Calculated properties

| Crystal | Functional | Remark | μ<sub>spin</sub>(Sm) [Bohr magnetons] | experiment |
|---|---|---|---|---|
| alpha-Sm | B3LYP | 4f moments left out | 0.00 | ordered moment 0.1 μB (rhombohedral, for Sm) |